DFT results

* amorphous WO3 slab with a surface OH density of 4.1 per nm², modeling the native oxide on tungsten, reaction [C4H12NSi]H* + Hf(NMe2)4 → [C4H12NSi]Hf(NMe2)3* + HNMe2 (Hf(NMe2)4 = tetrakis(dimethylamido)hafnium) at a full inhibitor layer of bis(dimethylamino)dimethylsilane (bound by SiMe2(NMe2)2 + 2 H* → SiC4H13N* + C2H7N; 2.0 per nm²), 1.46 nm² cell, gas at 10 Pa: transition-state theory on optB88-vdW//r2SCAN+rVV10 (remark: not checked against measurements; one patch of a glass that a learned potential made; other bonds change too; the reference layer relaxed to a lower form; with estimated vibrations) Arrhenius activation energy for desorption of the gaseous product at 250 °C 0.80 eV, log10 of the rate coefficient for desorption of the gaseous product in s⁻¹ at 250 °C 9.4
* clean Mo(110), reaction [C4H10N]* + MoCl5 → Cl* + [C4H10N]MoCl4 at a full inhibitor layer of butylamine (bound by BuNH2 → C4H10N* + ½ H2; 5.9 per nm²), 1.54 nm² cell, gas at 10 Pa: transition-state theory on r2SCAN+rVV10 (remark: not checked against measurements; each molecule is taken to wait as the bound ion; with estimated vibrations) Arrhenius activation energy for desorption of the gaseous product at 400 °C 1.39 eV, log10 of the prefactor of desorption of the gaseous product in s⁻¹ at 400 °C 19.8, log10 of the rate coefficient for desorption of the gaseous product in s⁻¹ at 400 °C 9.4
* a-TiO2 slab with 4.1 surface OH per nm², reaction Ru(tmm)(CO)3 → Ru(tmm)(CO)2* + CO (Ru(tmm)(CO)3 = tricarbonyl(trimethylenemethane)ruthenium) at a full inhibitor layer of 3-hexyne (bound by hexyne + H* → C6H11*; 2.7 per nm²), 1.46 nm² cell, gas at 10 Pa: transition-state theory on r2SCAN+rVV10 (remark: not checked against measurements; one patch of a glass that a learned potential made; with estimated vibrations) Arrhenius activation energy for desorption of the gaseous product at 250 °C 0.26 eV, log10 of the prefactor of desorption of the gaseous product in s⁻¹ at 250 °C 14.3, log10 of the rate coefficient for desorption of the gaseous product in s⁻¹ at 250 °C 11.8
* amorphous Si3N4 with 4.3 NH2 and 4.3 NH per nm², reaction [C2H3O2]* + Mo(cht)(CO)3 → [C2H3O2]Mo(cht)(CO)2* + CO (Mo(cht)(CO)3 = tricarbonyl(cycloheptatriene)molybdenum) at a full inhibitor layer of acetic acid (bound by AcOH + NH2* → C2H3O2* + NH3; 4.3 per nm²), less one molecule per cell,, 1.16 nm² cell, gas at 10 Pa: transition-state theory on optB88-vdW//r2SCAN+rVV10 (remark: not checked against measurements; its edge-sharing tetrahedra may be unusually reactive; one patch of a glass that a learned potential made; the separated products may be too high; the slab has a lower form; with estimated vibrations) Arrhenius activation energy for desorption of the gaseous product at 250 °C 0.72 eV, log10 of the rate coefficient for desorption of the gaseous product in s⁻¹ at 250 °C 6.7
* amorphous SiO2 with 4.1 OH per nm², reaction O-H* + EtI → O-C2H5* + HI (EtI = iodoethane), 1.45 nm² cell, gas at 10 Pa: transition-state theory on rev-vdW-DF2//r2SCAN+rVV10 (remark: not checked against measurements; one patch of a glass that a learned potential made; the slab has a lower form) Arrhenius activation energy for desorption of the gaseous product at 250 °C 0.43 eV, log10 of the rate coefficient for desorption of the gaseous product in s⁻¹ at 250 °C 11.2
* a-Al2O3 slab with 7.2 surface OH per nm², reaction Ru(tmm)(CO)3 → Ru(tmm)(CO)2* + CO (Ru(tmm)(CO)3 = tricarbonyl(trimethylenemethane)ruthenium) at a full inhibitor layer of bis(dimethylamino)dimethylsilane (bound by SiMe2(NMe2)2 + H* → SiC4H12N* + C2H7N; 1.8 per nm²), less one molecule per cell,, 1.11 nm² cell, gas at 10 Pa: transition-state theory on ωB97M-V//r2SCAN+rVV10 (remark: not checked against measurements; one patch of a glass that a learned potential made; the slab has a lower form; with estimated vibrations) Arrhenius activation energy for desorption of the gaseous product at 250 °C 0.27 eV, log10 of the rate coefficient for desorption of the gaseous product in s⁻¹ at 250 °C 12.0
* a-HfO2 slab with 6.7 surface OH per nm², reaction OH* + FC6H4NH2 → C6H5FN* + H2O, 1.19 nm² cell, gas at 10 Pa: transition-state theory on rev-vdW-DF2//r2SCAN+rVV10 (remark: not checked against measurements; one patch of a glass that a learned potential made) Arrhenius activation energy for desorption of the gaseous product at 250 °C 0.77 eV, log10 of the rate coefficient for desorption of the gaseous product in s⁻¹ at 250 °C 9.4
* 2×1-reconstructed Si(100) with both atoms of each dimer terminated by one H apiece, reaction Ru(tmm)(CO)3 → Ru(tmm)(CO)2* + CO (Ru(tmm)(CO)3 = tricarbonyl(trimethylenemethane)ruthenium), 1.18 nm² cell, gas at 10 Pa: transition-state theory on ωB97M-V//r2SCAN+rVV10 (remark: not checked against measurements; with estimated vibrations) Arrhenius activation energy for desorption of the gaseous product at 250 °C 0.16 eV, log10 of the rate coefficient for desorption of the gaseous product in s⁻¹ at 250 °C 11.1
* clean Cu(111), reaction [C2H5S]* + Ru(tmm)(CO)3 → [C2H5S]Ru(tmm)(CO)2* + CO (Ru(tmm)(CO)3 = tricarbonyl(trimethylenemethane)ruthenium) at a full inhibitor layer of ethanethiol (bound by EtSH → C2H5S* + ½ H2; 6.1 per nm²), less one molecule per cell,, 1.48 nm² cell, gas at 10 Pa: transition-state theory on optB88-vdW//r2SCAN+rVV10 (remark: not checked against measurements; with estimated vibrations) Arrhenius activation energy for desorption of the gaseous product at 250 °C 0.16 eV, log10 of the rate coefficient for desorption of the gaseous product in s⁻¹ at 250 °C 12.5
* Cu2O(100) with 5.6 bridging OH/nm² (model of native copper oxide), reaction O-H* + Ru(dmpd)2 → O-Ru(dmpd)* + Hdmpd (Ru(dmpd)2 = bis(2,4-dimethylpentadienyl)ruthenium), 1.43 nm² cell, gas at 10 Pa: transition-state theory on optB88-vdW//r2SCAN+rVV10 (remark: not checked against measurements) Arrhenius activation energy for desorption of the gaseous product at 250 °C 0.95 eV, log10 of the rate coefficient for desorption of the gaseous product in s⁻¹ at 250 °C 10.3
* TiN(111) surface with a full O monolayer at bulk-continuation N sites, one in three O present as O-H, reaction O-H* + HfI4 → O-HfI3* + HI, 0.93 nm² cell, gas at 10 Pa: transition-state theory on optB88-vdW//r2SCAN+rVV10 (remark: not checked against measurements) Arrhenius activation energy for desorption of the gaseous product at 250 °C 0.35 eV, log10 of the rate coefficient for desorption of the gaseous product in s⁻¹ at 250 °C 11.3
* amorphous Ta2O5 with 4.7 OH per nm², reaction O-H* + Ru(EtCp)(dmpd) → O-Ru(EtCp)* + Hdmpd (Ru(EtCp)(dmpd) = (2,4-dimethylpentadienyl)(ethylcyclopentadienyl)ruthenium), 1.27 nm² cell, gas at 10 Pa: transition-state theory on HSE06-D3(BJ)//r2SCAN+rVV10 (remark: not checked against measurements; one patch of a glass that a learned potential made; the slab has a lower form; with estimated vibrations) Arrhenius activation energy for desorption of the gaseous product at 250 °C 1.74 eV, log10 of the rate coefficient for desorption of the gaseous product in s⁻¹ at 250 °C 2.8